Computed values

Q: What does GGA-PBEsol give for the Ti2V2GaS8 (110) surface (Imm2, No. 44) (9.7 Å thick film)?
A: The density of electronic states g(E) within roughly 0.2 eV on either side of the Fermi level is 0.394 states/eV per atom, the spin polarisation of the electronic states near the Fermi level is -35.42 % and the maximum local spin moment is 1.190 μB.